First-principles data

Calculations on rhombohedral Ti2AuC (space group R3m, #160) with HSE06 hybrid DFT yield a lowest ω_opt(Γ) (< 0 if imaginary) of -79.63 cm⁻¹.